First-principles data

LiNbF₆ (lithium hexafluoroniobate) (R3̄) / PW91 / ΔHf: -3.2 eV per atom
In₆AlP₂As₅ (Cm) / DFT (r2SCAN) / ΔHf: -0.4 eV per atom
Mn₆ZnGaN₂ (manganese zinc gallium nitride) (Fm3̄m) / DFT (LDA) / ΔHf: -0.4 eV per atom
CoPt₂Ni₉ intermetallic (P4/mmm) / PET-OMat-S (machine-learned potential) / ΔHf: 0.0 eV per atom
Pb₂HfZrO₆ (lead hafnium zirconium oxide) (I4mm) / DFT (PBEsol) / ΔHf: -2.5 eV per atom
TaMo3 (P2/m) / MACE-MPA-0 (machine-learned potential) / ΔHf: -0.1 eV per atom
SnSiC2 (P3m1) / DFT (PBEsol) / ΔHf: 0.4 eV per atom
ZrTaGe2 (Pmmm) / DFT (LDA) (remark: doubtful: it includes the strain energy of another functional's geometry) / ΔHf: -0.4 eV per atom